Calculated properties

crystal & space group & case & functional & result \\
\hline
Rb2LiBi & #63 & +2% biaxial strain in the (001) plane, other dimensions held & PET-OMat-S (machine-learned potential) & strain energy per atom 2.570 meV atom⁻¹; average in-plane stress (tensile positive) 0.464 GPa \\
Rb2PdF6 & #164 & - & DFT-PBEsol & elastic stiffness coefficient c33 30.90 GPa; elastic stiffness coefficient c44 7.66 GPa; Poisson's ratio (Voigt–Reuss–Hill average) 0.299; polycrystalline P-wave velocity 2.900 km s⁻¹; transverse acoustic velocity v_T in polycrystalline form 1.554 km s⁻¹; Debye temperature derived from elastic moduli 204.1 K \\